rev-vdW-DF2 run on reaction AlCpI2* → AlCpI* + I* on Al/Cu-terminated η2-CuAl(001) (axes b < c < a) (remark: the barrier may be too low, as DFT didn't follow the whole path) finished: d(Al–I) at the transition state for the bond being cleaved = 3.07 Å, magnitude of the TS imaginary frequency with the slab atoms held fixed = 46 cm^-1, net charge on the adsorbate at the saddle point (Bader partitioning) = -0.64 e, ZPE correction to Ea,fwd = 0.02 eV
rev-vdW-DF2 run on dissociation of adsorbed AlClI into AlCl* and I* on Al-terminated Ni2Al3(10-11) finished: d(Al–I) at the transition state for the bond being cleaved = 3.02 Å, magnitude of the TS imaginary frequency with the slab atoms held fixed = 20 cm^-1, net charge on the adsorbate at the saddle point (Bader partitioning) = -0.65 e, ZPE correction to Ea,fwd = 0.00 eV